DFT results

P-type conduction in Sr5Ge3 (#140) was studied in r2SCAN with spin–orbit coupling (remark: The undoped crystal's own electrons and holes change the coefficient by 10 μV/K or more up to 10²¹ per cm³ at 300 K, up to 10²¹ at 600 K and up to 10²¹ at 900 K, and the second set's often at heavier doping and lower temperature too. Those values, of which some even have their sign reversed, hang on the overlap, and on giving electrons and holes the same relaxation time. r2SCAN can close a real gap. HSE06 gives these bands no gap), where its maximum power factor divided by relaxation time at 300 K equals 1.4 ×10¹⁰ W/(m K² s), its maximum power factor divided by relaxation time at 600 K equals 1.5 ×10¹⁰ W/(m K² s) and its maximum power factor divided by relaxation time at 900 K equals 0.63 ×10¹⁰ W/(m K² s).
Within r2SCAN with spin–orbit coupling, electrons in zinc-blende GaSb (F-43m) (remark: The undoped crystal's own electrons and holes change the coefficient by 10 μV/K or more up to 10¹⁸ per cm³ at 600 K and up to 10¹⁹ at 900 K, and the second set's often at heavier doping and lower temperature too. Those values hang on the gap, and on giving electrons and holes the same relaxation time. r2SCAN usually makes a gap too narrow. HSE06 gives these bands a gap of 0.66 eV) is found to have a maximum PF/τ at 600 K with a Seebeck coefficient of at least 100 μV/K in magnitude of 39 ×10¹⁰ W/(m K² s).